Calculated properties

1. monoclinic BaBiBS₄ [C2/m]: r2SCAN formation enthalpy -1.11 eV atom⁻¹
2. orthorhombic Zr₂Co₃Ni₄ [Fmmm]: r2SCAN formation enthalpy -0.32 eV atom⁻¹